Simulation summary

According to B3LYP-D4/C-PCM with 12 explicit outer waters, Rh(NH3)2(H2O)4³⁺ (aq) (S = 0 state in an octahedral environment) has a mean bond length from Rh to ammonia of 2.034 Å, a mean bond length from Rh to water of 2.083 Å, a number of hydrogen bonds donated to the outer waters of 11 and a number of hydrogen bonds accepted from the outer waters of 2.